Calculated properties

At the HSE06 on r2SCAN+rVV10 geometries level, Sr-doped rock-salt CaO (4 Sr replacing Ca in 16 formula units) (single quasirandom atomic arrangement, relaxed to σ_ij = 0) (remark: not checked against measurements) shows an energy relative to 0.75 rock-salt CaO + 0.25 rock-salt SrO of 51.3 meV per formula unit.